PBEsol + Landauer transport predicts that silver impurity at the Σ5 (310)[001] symmetric tilt boundary in fcc iridium (substitutional at Ir site, 1.07 solute atoms/nm²) (remark: the same calculation in r2SCAN missed its lab check on pure metals' clean boundaries; may not be converged) has a solute contribution to the specific grain boundary resistance of -0.007 fΩ m², a specific resistance of 0.777 fΩ m², a mean reflection coefficient for electrons of 61.5 % and a Landauer conductance divided by cross-sectional area of 0.7921 ×10¹⁵ S/m². PBEsol + SOC + Landauer transport gives Ru solute at the Σ5 (310)[001] STGB in bcc W (substitutional at W site, 3.15 solute atoms/nm²) (remark: the same calculation in r2SCAN missed its lab check on pure metals' clean boundaries; may not be converged) a solute contribution to the specific grain boundary resistance of 0.030 fΩ m², a specific resistance of 1.27 fΩ m², a mean reflection coefficient for electrons of 50.5 % and a Landauer conductance divided by cross-sectional area of 0.3990 ×10¹⁵ S/m².